First-principles data

| Compound | System | Method | Remark | ²H QCC (C_Q) [MHz] | Asymmetry parameter of the nuclear quadrupole interaction |
|---|---|---|---|---|---|
| amorphous InGaZnO4 with a low mass density of 4.75 g cm⁻³ | H atom (of a hydroxyl; nearest O at 0.975 and 1.99 Å; its O has Zn at 2.11 Å (which has 4 O), In at 2.24 Å (5 O), Zn at 2.25 Å (4 O)) at interstitial H (charge +1; as a hydroxyl; nearest metals Zn at 2.4 Å, Zn at 2.4 Å, Ga at 2.7 Å, In at 2.9 Å and Zn at 3.4 Å) | r2SCAN meta-GGA | such values missed their lab check, which had only other elements; a learned potential made the glass | 0.271 | 0.05 |